[r2SCAN] orthorhombic Ca3Al2Si2 in Immm: ρ = 2.23 g/cm³, formation energy ΔE_cp relative to the most competing phases = 6 meV per atom, energy of cohesion = 3.75 eV per atom, Fermi-level density of states = 0.24 per eV per atom
[r2SCAN+rVV10] orthorhombic PbAl2O4 in Ama2: ρ = 5.54 g/cm³, formation energy ΔE_cp relative to the most competing phases = 40 meV per atom, energy of cohesion = 5.87 eV per atom [experiment: PbAl2O4 (P21): density 5640 kg/m³]
[r2SCAN] trigonal CuS2 in P-3: ρ = 3.27 g/cm³, formation energy ΔE_cp relative to the most competing phases = 112 meV per atom, energy of cohesion = 3.35 eV per atom, Fermi-level density of states = 0.66 per eV per atom [experiment: CuS2 (pyrite type, Pa-3): density 4.24 g/cm³]
[r2SCAN] orthorhombic Ti2CoB2 in Cmmm: ρ = 5.59 g/cm³, formation energy ΔE_cp relative to the most competing phases = 25 meV per atom, energy of cohesion = 6.10 eV per atom, Fermi-level density of states = 0.42 per eV per atom
[r2SCAN+rVV10] orthorhombic RbCuRu2O6 in Cmcm: ρ = 4.92 g/cm³, formation energy ΔE_cp relative to the most competing phases = 65 meV per atom, energy of cohesion = 4.72 eV per atom, Fermi-level density of states = 0.39 per eV per atom
[r2SCAN] zinc-blende BeSe in F-43m: ρ = 4.25 g/cm³, formation energy ΔE_cp relative to the most competing phases = -939 meV per atom, energy of cohesion = 4.10 eV per atom [experiment: density 4.32 g/cm³, cohesive energy 725 kJ/mol (heats of formation)]
[r2SCAN] orthorhombic EuIrPt in Imma: ρ = 15.86 g/cm³, formation energy ΔE_cp relative to the most competing phases = 11 meV per atom, energy of cohesion = 5.81 eV per atom, Fermi-level density of states = 1.04 per eV per atom
[PBE] half-Heusler YNiSb: ρ = 6.94 g/cm³, formation energy ΔE_cp relative to the most competing phases = -116 meV per atom, energy of cohesion = 4.79 eV per atom